Calculated properties

Q: What does DFT (r2SCAN) give for Hf6PtAl2 in P-62m, #189 (-3% biaxial strain in the (11-20) plane)?
A: The lowest optical phonon at the zone centre (negative if imaginary) is 81.29 cm⁻¹.

Task: estimate the PET-OMat-S (machine-learned potential) result for HfAuAl in P6_3/mmc, #194.
Answer: lowest optical phonon at the zone centre (negative if imaginary) -34.33 cm⁻¹

Q: What does PET-OMat-S (machine-learned potential) give for Ta6NiPt3 in Amm2, #38 (+1.5% biaxial strain in the (100) plane, other dimensions held)?
A: The lowest optical phonon at the zone centre (negative if imaginary) is 44.94 cm⁻¹.

Task: estimate the DFT (PBEsol) result for NaAg3SnSe4 in P-43m, #215.
Answer: lowest optical phonon at the zone centre (negative if imaginary) -36.54 cm⁻¹

Task: estimate the DFT (PBEsol) result for La3ZnIn2 in P4/mmm, #123 (+0.75% biaxial strain in the (001) plane).
Answer: lowest optical phonon at the zone centre (negative if imaginary) 61.28 cm⁻¹

Q: What does HSE12s give for Au2MgZnAs2 in P-4m2, #115?
A: The lowest optical phonon at the zone centre (negative if imaginary) is -43.80 cm⁻¹.

Q: What does DFT (r2SCAN) give for Rb2InBiI6 in R3, #146 (at 1 GPa)?
A: The lowest optical phonon at the zone centre (negative if imaginary) is 17.63 cm⁻¹.

Task: estimate the MACE-MPA-0 (machine-learned potential) result for KLuO2 in P6_3/mmc, #194.
Answer: lowest optical phonon at the zone centre (negative if imaginary) 39.25 cm⁻¹

Q: What does DFT (PBEsol) give for SrAuZn in Imma, #74?
A: The lowest optical phonon at the zone centre (negative if imaginary) is 53.32 cm⁻¹, the electron-phonon coupling constant λ is 0.639 and the electrons' mean free path at 300 K is 4.539 nm.

Q: What does DFT (PBEsol) give for Sr2Ca2Mg2AsP3 in Cm, #8?
A: The lowest optical phonon at the zone centre (negative if imaginary) is 81.85 cm⁻¹.

Task: estimate the revPBE0+SOC result for NaSc2BiO6 in R3, #146 (at 16 GPa).
Answer: lowest optical phonon at the zone centre (negative if imaginary) 169.3 cm⁻¹

Task: estimate the optB88-vdW result for SrCa2As2 in P-3m1, #164.
Answer: lowest optical phonon at the zone centre (negative if imaginary) 95.86 cm⁻¹

Q: What does hybrid DFT (HSE06) give for Mg3ZnSeTe3 in Cm, #8 (-0.75% biaxial strain in the (100) plane)?
A: The lowest optical phonon at the zone centre (negative if imaginary) is 42.28 cm⁻¹.

Task: estimate the hybrid DFT (HSE06) result for NbB4 in P6_3/mmc, #194.
Answer: lowest optical phonon at the zone centre (negative if imaginary) 139.5 cm⁻¹

Task: estimate the optPBE-vdW result for Ba2NiCu in R3m, #160.
Answer: lowest optical phonon at the zone centre (negative if imaginary) 50.20 cm⁻¹

Task: estimate the DFT (r2SCAN) result for PbCdSn2Sb4 in I-4, #82.
Answer: lowest optical phonon at the zone centre (negative if imaginary) 21.69 cm⁻¹